DFT results

DFT-r2SCAN run on Ge₃O₄ in P4₂/mbc (remark: without LO-TO splitting) finished: highest optical phonon frequency at Γ = 704 cm-1